K5LaBi4Te10 [C2/m]
functional: G0W0 with the Wannier-Mott model (from r2SCAN)
remark: with the binding by the Wannier-Mott model
calculated optical bandgap at the G0W0/BSE level: 2.21 eV

Cs2NaLi4SbTe2 [I4/mmm]
functional: G0W0 with the Bethe-Salpeter equation (from r2SCAN)
calculated optical bandgap at the G0W0/BSE level: 2.37 eV
lowest direct exciton energy (G0W0+BSE): 2.37 eV
calculated binding energy of the exciton associated with the optical gap: 0.19 eV